First-principles data

At the DFT-r2SCAN level, PdPt2Au9 (P4/mmm) shows a per-atom electron population of the occupied Pd(4d) states of 9.5, a barycentre of the filled part of the Pd 4d band referenced to the Fermi energy of -2.00 eV, a per-atom electron population of the occupied Pt(5d) states of 9.3, a barycentre of the filled part of the Pt 5d band referenced to the Fermi energy of -2.21 eV, a per-atom electron population of the occupied Au(5d) states of 9.7 and a barycentre of the filled part of the Au 5d band referenced to the Fermi energy of -4.08 eV.
At the DFT-r2SCAN level, Sr3Ga2(SeO3)6 (R-3c) shows a per-atom electron population of the occupied Ga(4s) states of 0.5, a band center ε_4s − E_VBM of occupied Ga states of -6.72 eV, a per-atom electron population of the occupied Ga(4p) states of 0.8, a band center ε_4p − E_VBM of occupied Ga states of -4.63 eV, a per-atom electron population of the occupied Se(4p) states of 2.1 and a band center ε_4p − E_VBM of occupied Se states of -4.69 eV.
According to DFT-r2SCAN, GdCo2Si2 (I4/mmm) has a per-atom electron population of the occupied Gd(5d) states of 2.4, a barycentre of the filled part of the Gd 5d band referenced to the Fermi energy of -3.07 eV, a per-atom electron population of the occupied Gd(4f) states of 7.1, a barycentre of the filled part of the Gd 4f band referenced to the Fermi energy of -4.79 eV, a per-atom electron population of the occupied Co(3d) states of 8.0 and a barycentre of the filled part of the Co 3d band referenced to the Fermi energy of -2.13 eV.
According to DFT-r2SCAN, V6GaP (Pm-3) has a per-atom electron population of the occupied V(3d) states of 4.0, a barycentre of the filled part of the V 3d band referenced to the Fermi energy of -1.51 eV, a per-atom electron population of the occupied Ga(4s) states of 1.2, a barycentre of the filled part of the Ga 4s band referenced to the Fermi energy of -7.44 eV, a per-atom electron population of the occupied Ga(4p) states of 2.8 and a barycentre of the filled part of the Ga 4p band referenced to the Fermi energy of -2.79 eV.